DFT results

Formula, Case, Theory, Remark, E_vac − EF [eV]
AcFBrI, "O substituting for F in a sheet, 1 in 9", r2SCAN+rVV10, doubtful, 7.10
Pt4S2Se3Te3, "Sb substituting for Te (site 1 of 3) in a sheet, 1 in 6", rVV10, doubtful, 4.66